Compound & Symmetry & System & Functional & Calculated electronic band gap [eV] \\
\hline
Cr$_4$N & Fdd2 & (010)-oriented surface, film thickness 9.2 Å & HSE06 hybrid DFT & 0.0 \\